Formula  Case  Theory  Remark  Implicit-solvent correction to the activation free energy at 25 °C [kJ mol⁻¹]
the aqueous oxidation of the In-P bond of In(OH)2(H2O)-PH2 (a cluster model of InP) by H2O2  3 further explicit waters, etchant at 1 mol/L, multistep oxidation  ωB97M-V/SMD//B3LYP-D4  this method missed its lab check; B3LYP-D4 and ωB97M-V disagree, so the saddle may be misplaced; probably too high, as this functional overestimates saddles with a long O-O bond; the metal has fewer neighbors than in many solids, so may react far more easily than its film; the metal may hold too few waters; ωB97M-V's barriers on metals are below measured ones  -53.6